Task: estimate the PBE+D3(BJ) result for the neutral sulfur vacancy (site 2 of 4) in Mo3WS8 [Pmm2, no. 25] (24-atom host supercell).
Answer: average outward displacement of the defect's nearest neighbors -0.026 angstrom and max. displacement of host atoms 0.039 angstrom